Calculated properties

formula	symmetry	functional	remark	formation energy per atom [eV/atom]
In3SiCP2N	Pm	HSE06	doubtful: it includes the strain energy of another functional's geometry	0.1
WRu3CoSi5 (tungsten ruthenium cobalt silicide)	P4mm	r2SCAN	-	-0.4
Pt3ZnPbSb (platinum zinc lead antimonide)	Cm	HSE06	doubtful: it includes the strain energy of another functional's geometry	-0.5
MnTaMoIr	F-43m	SCAN	doubtful: it includes the strain energy of another functional's geometry	-0.4
B2Al4P3Sb3	P-4m2	PBEsol	-	0.0
ScPb2TaO6 (scandium lead tantalum oxide)	P4/mmm	LAK	doubtful: it includes the strain energy of another functional's geometry	-2.7
HfZr2Ru4Ge2Si2	Immm	optB88-vdW	doubtful: it includes the strain energy of another functional's geometry	-0.6
Cu2ZnTiS2Se2	Fmm2	optB86b-vdW	doubtful: it includes the strain energy of another functional's geometry	-0.7
HgAsN	P3m1	PBEsol	-	0.4
K4NiPdS4 (potassium nickel palladium sulfide)	C2/m	r2SCAN	-	-1.1
Sr5PbS6 (strontium lead sulfide)	P-31m	WC	doubtful: it includes the strain energy of another functional's geometry	-1.8
Ga4AlAs3Sb2	Imm2	vdW-DF-cx	doubtful: it includes the strain energy of another functional's geometry	-0.2
Ti5Ta intermetallic	P-62m	PBEsol	-	0.1
Co2SiGe	P2_1	r2SCAN	-	-0.2
SrPbBi2 intermetallic	P4/mmm	HSE06	-	-0.5
Mg2SSe	Fmmm	rSCAN	doubtful: it includes the strain energy of another functional's geometry	-1.6